HSE06 run on orthorhombic Ga4P3As [Amm2, No. 38] finished: calculated minimum direct band gap = 2.064 eV